Computed values

[SevenNet-0 (machine-learned potential)] CoGe2NiZr2 [P-4m2, #115]: volume = 15.9 Å³/atom
[HSE06] Nb2MnSi2 [P4/mbm], Sb substituting for Si, 1 in 12 (remark: not the ground state): density of states within about 0.4 eV of the Fermi level = 0.336 states/eV per atom, spin polarisation near the Fermi level = 51.40 %, net spin moment of the cell = 20.07 μB, largest spin moment on one atom = 3.968 μB
[r2SCAN+SOC] Al6IrSi2 [P-62m, #189], (10-10)-oriented surface, 5.8 Å thick film: work function = 4.12 eV
[r2SCAN] CuFeCoSnGe [Pmma]: density of states within about 0.4 eV of the Fermi level = 0.589 states/eV per atom, spin polarisation near the Fermi level = -24.51 %, largest spin moment on one atom = 2.451 μB
[r2SCAN] FO7SbTa2 [Cmmm, #65]: volume = 12.0 Å³/atom
[PBEsol] CN [Pnnm, #58], Se replacing N, site fraction 1/32: net spin moment of the cell = 1 μB, largest spin moment on one atom = 0.291 μB
[HSE06] orthorhombic YFeO3 [Pnma], (100) surface, 5.5 Å film (remark: doubtful: the run may have ended in a false, metastable or unconverged electronic or spin state): electron affinity = 3.90 eV
[r2SCANh] CsCuNaP [P2_1/m, #11], Sn replacing P, site fraction 1/8 (remark: doubtful): calculated widest gap near the Fermi level = 0.636 eV
[PET-OMat-S (machine-learned potential)] ordered CdSn0.5Si0.5As2 [I-4, #82], (100)-oriented surface, 14.9 Å thick film: surface energy = 0.54 J/m2
[HSE06] zircon-type scandium vanadate [I4_1/amd, #141], Y replacing vanadium, site fraction 1/6: lattice constant c = 6.223 Å, mean distance from the doped site to its 4 nearest neighbours = 2.165 Å, change in volume per atom = 4.112 %
[r2SCAN] SrBeSbH [P3m1], (11-20) surface, 16.8 Å film: ionization potential = 4.35 eV
[r2SCAN] CuPS3 [P4_2/mnm, #136], Sb replacing P, site fraction 1/8: substitution energy = 0.93 eV